Computed values

1. Fe2Ni2AuCu (Pm, #6), neutral Cu antisite on the Ni site (Cu(Ni)) (next to 2 Au, 1 Cu, 3 Fe and 6 Ni), 36-atom cell, from the pure elements: DFT (PBE) formation energy 0.2 eV